First-principles data

Task: estimate the DFT (r2SCAN) result for orthorhombic BaSrPd2As4 (Amm2, No. 38).
Answer: calculated energy band gap 0.00 eV

Task: estimate the hybrid DFT (HSE06) result for monoclinic Pr2OCl3 (C2/m, No. 12) (remark: 4f levels left out).
Answer: calculated energy band gap 1.68 eV

Q: What does DFT (r2SCAN) give for hexagonal Sc5Ag3 (P63/mcm, No. 193)?
A: The calculated energy band gap is 0.00 eV.

Q: What does hybrid DFT (HSE06) give for cubic Na4Ag3BaF12 (Im-3, No. 204)?
A: The calculated energy band gap is 3.11 eV.

Task: estimate the DFT (r2SCAN) result for tetragonal La2MgRh4Sb3 (P-4m2, No. 115).
Answer: calculated energy band gap 0.00 eV

Q: What does r2SCAN+rVV10 give for tetragonal Ba2Ca2BiSbO (I4mm, No. 107)?
A: The calculated energy band gap is 0.65 eV.

Q: What does hybrid DFT (HSE06) give for rhombohedral trizinc tellurate (R3, No. 146)?
A: The calculated energy band gap is 3.25 eV.

Q: What does hybrid DFT (HSE06) give for double perovskite La2NiIrO6?
A: The calculated energy band gap is 1.37 eV.